DFT results

formula	system	method	remark	result
C interstitial at the asymmetric Σ33 ($\bar{2}$ $\bar{1}$3 5)/($\bar{3}$ $\bar{3}$ 2) grain boundary in bcc Mo (misorientation angle 33.6°)	site ranked 2 of 76 by stability with a machine-learned interatomic potential (1 = most stable), 0.72 solute atoms/nm²	PBEsol + Landauer transport	the same calculation in r2SCAN missed its lab check on pure metals' clean boundaries	specific resistance added to the clean boundary's 0.028 fΩ m²; specific resistance 0.841 fΩ m²; mean electron reflection probability (incident from the (-2 -13 5) grain) 51.8 %; mean electron reflection probability (incident from the (-3 -3 2) grain) 50.9 %; Landauer conductance per area 0.6104 ×10¹⁵ S/m²
Zn at the (11$\bar{2}$3)[1$\bar{1}$00] symmetric tilt grain boundary in hcp Ru	substitutional (Ru replaced), solute loading 3.63 atoms per nm²	r2SCAN + Landauer transport	this method missed its lab check on pure metals' clean boundaries; may not be converged	specific resistance added to the clean boundary's 0.013 fΩ m²; specific resistance 0.663 fΩ m²; mean electron reflection probability 53.6 %; Landauer conductance per area 0.8082 ×10¹⁵ S/m²
Ti at the Σ11 (113)[1-10] symmetric tilt grain boundary in fcc Cu	substituting for Cu, 1.18 solute atoms per nm²	LAK + Landauer transport	the same calculation in r2SCAN missed its lab check on pure metals' clean boundaries; may not be converged	specific resistance added to the clean boundary's 0.201 fΩ m²; specific resistance 0.268 fΩ m²; mean electron reflection probability 23.3 %; Landauer conductance per area 0.8685 ×10¹⁵ S/m²